{"compound": "intermetallic Y2NiIr(101) surface", "space_group": "#11", "system": "no spin", "method": "DFT-r2SCAN", "WF [eV]": 3.15}